At the HSE06 on r2SCAN geometries level, a Ga atom (bonded to 5 O; 2.44 Å from the defect) at an O vacancy holding two H (charge +2; as one H on metal and a hydroxyl; the missing O was bonded to 3 Ga; nearest metals Ga at 1.9 Å, Ga at 2.3 Å, Ga at 2.5 Å, Ga at 2.7 Å and Ga at 2.9 Å) in Ga2O3 in the amorphous state (remark: such values missed their lab check; a learned potential made the glass) shows a nuclear quadrupole coupling constant C_Q of ⁷¹Ga of -5.8 MHz.
According to r2SCAN on HSE06 geometries, the Li_i–Sn_Si center in α-quartz SiO2 (charge 0, spin 1/2, about C1 symmetry, nucleus: Sn with 4 O at 1.96 to 2.11 Å, part of the defect and with the most spin) has a Voronoi spin population of the atom of 0.460 electrons.
At the rev-vdW-DF2 level, the reaction Ir(CH2CHCH2)3* → Ir(CH2CHCH2)2* + CH2CHCH2* on Ir(111) precovered with 5.0 O per nm² (1.61 nm² cell) (remark: this method missed its lab check on clean surfaces' barriers; any barrier to entering the layer is left out; DFT didn't follow the whole path) shows a transition-state energy relative to the gas-phase reactant of -1.15 eV.
At the level of a mean-field microkinetic model on optB88-vdW//rev-vdW-DF2 (worse than guessing on published processes), thermal atomic layer deposition of MoSi2 on the Si-terminated (10-11) surface of hexagonal MoSi2 using MoOCl4 followed by SiH2I2 (doses: 10 Pa for 2 s then 100 Pa for 10 s, with 5 s purges) (remark: this model missed its lab check; some by-products' volatility is assumed; saturation is unsure, as dense layers rebuild the surface; no growth of MoSi2; that may be false, as this functional puts deposition too far uphill; the amount may depend on the film's assumed reach) shows a net Mo atom uptake per ALD cycle at 300 °C of 0.00 atoms/nm² and a net Si atom uptake per ALD cycle at 300 °C of 0.00 atoms/nm².
At the r2SCAN ΔSCF on r2SCAN+rVV10 geometries level, an O atom (bonded to O and 3 Hf of the surface) of adsorbed atomic O on fluorinated monoclinic HfO2(-111), with 18.3 F per nm² (coverage 0.76 per nm²) (remark: its lab check passed, but had no case like this; the surface is metastable, as it has a lower form; a bond of the surface opens) shows an O 1s CLS in the initial-state approximation, relative to the substrate peak of 2.58 eV.
At the RPBE level, Mn diffusion along the Σ19 (331)[1-10] symmetric tilt grain boundary in fcc Cu (remark: the same calculation in r2SCAN missed its lab check) shows an activation enthalpy of diffusion in the [1-10] direction, including any defect formation enthalpy of 1.07 eV, an activation enthalpy of diffusion in the [11-6] direction, including any defect formation enthalpy of 1.26 eV, an activation energy in the easiest direction minus the bulk value of -0.58 eV and a difference between grain-boundary and bulk activation energies plus segregation energy (lowest-barrier direction) of -0.73 eV.
At the RPBE//rev-vdW-DF2 level, SiCl4 adsorbed on Si-terminated C54-TiSi2(111) precovered with 3.3 (Cp) per nm² (in-plane cell area 1.82 nm²) (remark: the same calculation in rev-vdW-DF2 missed its lab check on clean surfaces) shows an E_ads (negative if bound) of 0.35 eV.
At the RPBE//r2SCAN+rVV10 level, the etch step (*Si)SiF3 + HCl(g) → *SiH + SiClF3(g) (HCl breaking the last Si-Si back bond; once the site has reacted with 2 HF) on H-Si(110) surface with each top Si atom singly terminated (simulation cell of 1.25 nm²) (remark: r2SCAN+rVV10 missed its lab check on barriers; a lower path may exist) shows an Ea (from the adsorbed state) of 3.07 eV and a TS energy relative to isolated reactants of 3.10 eV.
At the r2SCAN ΔSCF on r2SCAN+rVV10 geometries level, a surface Co atom (bonded to 9 Co, and to Si of the adsorbate; 0.1 Å below the adsorbate-free surface's top heavy atom; one of 3 alike) beside reacted SiBr4 (split into BrSi (on Co) and 3 × Br (on Co)) on bare Co(0001) (coverage 1.19 per nm²) (remark: its lab check passed, but had no case like this; other products may be lower; about the mean of a spin-split line) shows a binding energy offset of the cobalt 2p3/2 photoemission peak from the substrate's own peak of 0.00 eV, a Co 2p3/2 CLS in the initial-state approximation, relative to the substrate peak of -0.10 eV and a Co 2p3/2 XPS shift due to final-state effects, measured from the substrate's own peak of 0.10 eV.
At the r2SCAN level, interstitial F at the coincidence interface of Si-terminated CoSi2(111) with Ru(0001) (one solute atom per 0.86 nm², matched at 7:13 surface cells, rotated by 5.2°, Ru strained by 2% and 2%) (remark: not checked against measurements; an idealized interface, with no sites tried inside the Ru; the conductor would break within itself first) shows a free-surface segregation energy from its most stable form, which pushes one Co off its site into an interstice, in bulk CoSi2 (negative if bound) (solute on the Ru fracture surface) of -2.58 eV.
At the PBEsol on HSE06 geometries level, the Ga_i–Cd_Ga center in hexagonal GaN (charge +1, spin 1/2, about Cs symmetry, nucleus: Cd with 3 N at 2.05 to 2.21 Å and 1 Ga at 2.43 Å, part of the defect, 2.43 Å from the atom with the most spin) (remark: this charge is never the stable one) shows a Voronoi spin population of the atom of 0.021 electrons.
At the r2SCAN + T-matrix and Boltzmann transport level, an Al_Zn center in cubic ZnTe (q = +1, defect density 1×10²⁰ cm⁻³, without phonon-carrier scattering) (remark: this method missed its lab check on dopants that give free carriers; the defect's scattering is probably a little low) shows a mean phonon relaxation rate due to defect scattering at 0.5 THz of 0.022 ns⁻¹, a mean phonon relaxation rate due to defect scattering at 1 THz of 0.52 ns⁻¹, a mean phonon relaxation rate due to defect scattering at 1.5 THz of 7.0 ns⁻¹ and a mean phonon relaxation rate due to defect scattering at 2 THz of 29 ns⁻¹.
At the one-shot HSE06 on r2SCAN+rVV10 orbitals and geometries level, a free-standing (101) film of 6 cation layers cut from tetragonal (P42/nmc) ZrO2 (indexed on a 3.6 × 3.6 × 5.2 Å cell, bare, doped with 1 Al for Zr and 1 F for O per 45 Å² cell, dopants in the second cation layer) (remark: not checked against measurements) shows an E_sol(Al) per Al, corundum and HF absorbed, monoclinic ZrO2 and H2O expelled of -0.072 eV per Al.
According to HSE06 ΔSCF on r2SCAN geometries, the C_N–Al_Si center in sinoite (Si2N2O) (charge 0, atom: O with 1 Si at 1.59 Å and 1 Al at 1.69 Å, 1.7 Å from the defect) (remark: such values missed their lab check) has an EB(O 1s) − EB(O 1s, perfect crystal) of -1.07 eV.
According to ωB97M-V/SMD//B3LYP-D4, H2O2-mediated cleavage of the Mo–N bond in aqueous solution (O–O bond preserved, oxidised molybdenum nitride surface modelled as a MoO2(OH)-NHMoO2OH cluster) (plus 3 explicit H2O, etchant conc. 1 M, route beginning with attachment of the incoming group to the metal) (remark: this method missed its lab check; the metal has fewer neighbors than in many solids, so may react far more easily than its film; the metal may hold too few waters; ωB97M-V's barriers on metals are below measured ones; forms with a further bridge, which can be much lower, were left out) has an in vacuo electronic energy contribution to the free energy of activation at 25 °C of 41.8 kJ mol⁻¹, a ΔΔG‡_solv (continuum model, 25 °C) of -12.3 kJ mol⁻¹, a zero-point component ΔE_ZPE of the Gibbs activation energy at 25 °C of -9.7 kJ mol⁻¹, a thermal enthalpy contribution to the Gibbs free energy of activation at 25 °C of -2.0 kJ mol⁻¹ and an entropic contribution (−TΔS‡) to the Gibbs free energy of activation at 25 °C of 2.9 kJ mol⁻¹.
At the HSE06 on r2SCAN+rVV10 geometries level, wz-AlN:Zn,Ti with 16.7% Zn and 16.7% Ti as percentages of all cation sites ((0001) epitaxial film, biaxial strain of 0%, alloy modelled by one Al32Zn8Ti8N48 SQS, spatially uniform P reversal passing through hexagonal BN-like layers) shows a calculated bandgap (at the transition state) of 1.49 eV.
According to G0W0@ωB97X-D3(BJ)//ωB97X-D3(BJ), gaseous LaCl2Br (name: bromodichlorolanthanum) (remark: not checked against measurements) has an EB of occupied level 1 (numbered from the HOMO, degenerate levels grouped) of 10.8 eV, an EB of occupied level 2 (numbered from the HOMO, degenerate levels grouped) of 11.0 eV, an EB of occupied level 3 (numbered from the HOMO, degenerate levels grouped) of 11.6 eV, an EB of occupied level 4 (numbered from the HOMO, degenerate levels grouped) of 11.9 eV, an EB of occupied level 5 (numbered from the HOMO, degenerate levels grouped) of 12.1 eV and an EB of occupied level 6 (numbered from the HOMO, degenerate levels grouped) of 12.4 eV.
According to r2SCAN+rVV10 on rev-vdW-DF2 geometries, an ordered monolayer of the thiol C6H6S (R-SH → RS* + H*, R = phenyl, H* on a surface anion) on bare hexagonal La2O3(0001) (remark: this kind of calculation missed its lab check; at one density or more, includes a rearrangement of the surface) has an optimal packing density among 2.99, 3.74 and 4.99 (lowest energy per molecule) of 3.74 molecules/nm².
According to r2SCAN, an O_i center in TaB2 [P6/mmm, No. 191] (lowest-energy site, O coordinated by 2 B, relative to gas-phase O2) (remark: not checked against measurements; the real crystal is probably full of vacancies, unlike this ideal one) has a solution energy without ZPE correction of 1.50 eV and a ZPE-corrected solution energy of 1.58 eV.
According to r2SCAN+rVV10 with HSE06 band edges, a Br_Te center in hexagonal MoTe2 (atoms exchanged with reservoirs of the pure elements) (remark: not checked against measurements) has a midgap formation energy of 0.26 eV and a most stable charge state with the Fermi level at midgap of 1 e.
At the HSE06 level, Ta_W in free-standing monolayer 2H-WS2 under 2% biaxial compressive strain (remark: depends on the cell's size; a lower bound, as the guest's own compounds aren't counted; not checked against measurements) shows a formation energy in charge state 0, W-rich conditions, with Ta in equilibrium with bcc Ta of -0.28 eV and a formation energy in charge state 0, S-rich conditions, with Ta in equilibrium with bcc Ta of -2.98 eV.
According to rev-vdW-DF2, an ordered monolayer of the phosphonic acid C4H11O3P (R-PO(OH)2 → RPO3* + H2, R = butyl) on adsorbate-free Au(111) surface (surface density 3.92 molecules per nm², 2 in each cell) (remark: this kind of calculation missed its lab check; such changes were mostly too negative; without the herringbone reconstruction) has a ΔWF upon coating of 0.03 eV.
According to HSE06 on r2SCAN geometries, an O atom (neighbours Zn at 1.98 Å (which has 4 O), Zn at 2.00 Å (4 O), Zn at 2.11 Å (2 O), In at 2.11 Å (5 O); H at 2.30 Å; 2.3 Å from the defect) at an O vacancy with one H 2.3 Å away (charge -1; as H on metal; the missing O was bonded to 1 In and 4 Zn; the metals nearest to the vacant site are Zn at 1.5 Å, Zn at 1.7 Å, Zn at 2.0 Å, Zn at 2.4 Å and In at 2.4 Å) in In-Zn-O in the amorphous phase (In:Zn at. ratio 1:5) (remark: such values missed their lab check; a learned potential made the glass; it may ionize in a larger cell; metals trap two of the electrons, and in HSE06 such forms are almost never as stable as charge +1; the sign means little, as η is near 1) has a ¹⁷O QCC (C_Q) of -2.27 MHz and an EFG tensor asymmetry of 0.93.
At the HSE06 level, Ti on Hf's site next to interstitial H in HfZrO4 [Pc] (polar orthorhombic phase, Hf and Zr in alternate (001) planes, charge 0, spin 1/2, about C1 symmetry, nucleus: O with 1 Hf at 2.03 Å, 1 Zr at 2.12 Å, 1 H at 2.14 Å and 1 Ti at 2.15 Å, 2.15 Å from the atom with the most spin) shows a ¹⁷O A-tensor eigenvalue of smallest magnitude of -0.28 MHz, an intermediate-magnitude principal value of the ¹⁷O hyperfine tensor of 3.51 MHz, a ¹⁷O HFC principal value Aii (greatest in magnitude) of 4.25 MHz and a core contribution to the ¹⁷O Fermi contact term of 0.03 MHz.